* LuB12 (Fm-3m): r²SCAN-L density of states within about 0.4 eV of the Fermi level 0.075 states/eV per atom
* Zr3Pd2Ni2Bi2As2 (Pm, no. 6): DFT-HSE06 density of states within about 0.4 eV of the Fermi level 0.240 states/eV per atom
* Ti2VIr2CoAl2 (I-4, no. 82): BEEF-vdW density of states within about 0.4 eV of the Fermi level 0.570 states/eV per atom, spin polarisation near the Fermi level -27.81 %, largest spin moment on one atom 1.731 μB
* ScAuAl (P-62c, no. 190): DFT-r2SCAN density of states within about 0.4 eV of the Fermi level 0.424 states/eV per atom
* MnFe2Al4 (R-3m): DFT-PBEsol (remark: doubtful) density of states within about 0.4 eV of the Fermi level 0.453 states/eV per atom, largest spin moment on one atom 2.792 μB
* SrPd4O8 (R-3m, no. 166), using the SrNi4O8 cell parameters: SCAN+rVV10 (remark: doubtful: the cells may be in different spin or electronic states, so their differences needn't come from the stated change) density of states within about 0.4 eV of the Fermi level 0.682 states/eV per atom
* VW3Se8 (Pmm2, no. 25), (010) in-plane biaxial strain of -1.5%, no out-of-plane cell relaxation: HSE06+D3(BJ) density of states within about 0.4 eV of the Fermi level 0.171 states/eV per atom
* MnFeCo3Ni3 (Cmmm, no. 65): DFT-PBEsol density of states within about 0.4 eV of the Fermi level 1.234 states/eV per atom, spin polarisation near the Fermi level -4.65 %, shear modulus (Hill average) 107.6 GPa, Young's modulus (Hill average) 271.0 GPa, highest zone-centre vibration of the computed cell 318.5 cm⁻¹, largest spin moment on one atom 2.649 μB
* CaPt4O8 (R-3m, no. 166): MS0 density of states within about 0.4 eV of the Fermi level 0.640 states/eV per atom
* Ir2NiRhAl2 (P4mm), at 5 GPa: DFT-PBEsol density of states within about 0.4 eV of the Fermi level 0.854 states/eV per atom
* Zr4V4SiGe3 (Pm, no. 6): HISS density of states within about 0.4 eV of the Fermi level 0.389 states/eV per atom
* In13C2 (R-3m, no. 166): DFT-PBEsol density of states within about 0.4 eV of the Fermi level 0.327 states/eV per atom, shear modulus (Hill average) 15.97 GPa, Young's modulus (Hill average) 42.94 GPa, elastic constant C11 65.48 GPa, elastic constant C12 31.87 GPa, elastic constant C13 32.87 GPa
* Au2GaSe3 (Cc, no. 9), using the Au2GaTe3 cell parameters: DFT (LDA) density of states within about 0.4 eV of the Fermi level 0.497 states/eV per atom
* SrCuZnAs2 (F222, no. 22), I-4m2 ordered phase: DFT-PBEsol density of states within about 0.4 eV of the Fermi level 0.343 states/eV per atom
* PtZr3Se6Te2 (P3m1, no. 156), external pressure of 4.5 GPa: r²SCAN+rVV10 density of states within about 0.4 eV of the Fermi level 0.235 states/eV per atom
* TiAg6Al5 (Cmmm), +0.5% biaxial strain in the (001) plane: DFT-r2SCAN density of states within about 0.4 eV of the Fermi level 0.407 states/eV per atom, energy relative to the unstrained cell 0.263 meV/atom, mean in-plane stress, positive in tension 0.447 GPa
* GeInSbTe4 (Cm, no. 8): r²SCAN+rVV10 density of states within about 0.4 eV of the Fermi level 0.227 states/eV per atom
* chromium nitride (I4/mmm, no. 139), biaxially strained by -2% in the (110) plane: DFT-PBEsol density of states within about 0.4 eV of the Fermi level 0.790 states/eV per atom, largest spin moment on one atom 1.965 μB, energy relative to the unstrained cell 16.36 meV/atom, mean in-plane stress, positive in tension -15.28 GPa [experiment: unstrained CrN (phase not stated): ordered moment = 2.36 μB (for Cr, 4.2 K, low-temperature distorted phase, neutron diffraction)]
* Ni3AuSn2 (P6/mmm), P6/mmm order with 33% unlike pairs: DFT-HSE06 (remark: doubtful) density of states within about 0.4 eV of the Fermi level 0.345 states/eV per atom
* Ti4CoAg8Al3 (P4/mmm, no. 123), external pressure of 8 GPa: DFT-HSE06 density of states within about 0.4 eV of the Fermi level 0.376 states/eV per atom, spin polarisation near the Fermi level 8.48 %, largest spin moment on one atom 2.024 μB
* Zr4SSe6Te (P3m1): BEEF-vdW density of states within about 0.4 eV of the Fermi level 0.223 states/eV per atom
* Co2AgAl4 (R-3m, no. 166), spin polarization neglected: WC density of states within about 0.4 eV of the Fermi level 0.675 states/eV per atom
* Pd5Si2 (C2/c, no. 15): DFT-PBEsol density of states within about 0.4 eV of the Fermi level 0.329 states/eV per atom
* Cr3MnSe8 (R-3m, no. 166), biaxially strained by -1.5% in the (0001) plane: rev-vdW-DF2 density of states within about 0.4 eV of the Fermi level 0.583 states/eV per atom, spin polarisation near the Fermi level 61.49 %, largest spin moment on one atom 2.914 μB, energy relative to the unstrained cell 2.859 meV/atom, mean in-plane stress, positive in tension -1.457 GPa